{"formula": "hydroxylated (101) face of α-cristobalite SiO2 with 4.9 OH nm⁻² present as single silanols", "case": "band of the O-H stretch of OH bonded to Si (the lower in wavenumber of 2 such; one mode per cell) at the reacting site after the step O-SiMe3* + Si2Cl6 → O-Si(SiCl3)Cl2* + SiMe3Cl (earlier: SiMe3(NMe2) binds at O-H and loses NMe2 as HNMe2; SiCl3 = trichlorosilyl), cell area 1.6 nm²", "xc": "r2SCAN+rVV10", "remark": "such values missed their lab check in r2SCAN+rVV10; the product may have lower forms", "harmonic wavenumber [cm-1]": 3790, "anharmonic wavenumber (Morse estimate) [cm-1]": 3602, "harmonic wavenumber with D in place of H [cm-1]": 2760}